Calculated properties

At the HSE06 on r2SCAN geometries level, an O atom (bonded to 2 In and 1 Ga; 3.07 Å from the defect) at an O vacancy (charge 0; the missing O was bonded to 1 In, 1 Ga and 1 Zn; nearest metals In at 1.6 Å, Ga at 1.7 Å, Zn at 2.2 Å, Zn at 3.0 Å and Ga at 3.6 Å) in InGaZnO4 (amorphous) (remark: such values missed their lab check; a learned potential made the glass) shows a ¹⁷O quadrupolar coupling constant C_Q of 5.07 MHz.

At the HSE06 on r2SCAN+rVV10 geometries level, antipolar orthorhombic Pbca HfO2 with a cerium cation fraction of 6.25% (no applied stress, one SQS realization with cell contents Hf30Ce2O64) (remark: not checked against measurements) shows a theoretical bandgap energy (counting any defect levels) of 4.16 eV.

According to DFT-r2SCAN, an O atom (bonded to 3 In and 1 Ga; 3.92 Å from the defect) at an O vacancy holding one H (charge -1; as H on metal; the missing O was bonded to 3 In and 1 Ga; nearest metals In at 1.6 Å, In at 1.7 Å, In at 2.5 Å, In at 3.3 Å and In at 3.4 Å) in amorphous In-Ga-Zn oxide (In:Ga:Zn = 4:1:1) (remark: such values missed their lab check; a learned potential made the glass; it may ionize in a larger cell; metals trap two of the electrons, and in HSE06 such forms are almost never as stable as charge +1) has a ¹⁷O quadrupolar coupling constant C_Q of 3.84 MHz and an EFG tensor asymmetry of 0.41.

At the r2SCAN ΔSCF on r2SCAN+rVV10 geometries level, a surface Ru atom (bonded to 6 Al and 4 Ru, and to O and Ru of the adsorbate; 0.1 Å below the adsorbate-free surface's top heavy atom; one of 2 alike) beside reacted RuO4 (split into O2Ru (on Al and Ru) and 2 × O (on Al and Ru)) on bare RuAl(110) (coverage 1.00 per nm²) (remark: its lab check passed, but had no case like this; its calibration, in a metal, may not carry over; other products may be lower) shows a BE(Ru 3d5/2) relative to the Fermi edge with single-line experimental calibration of 279.00 eV.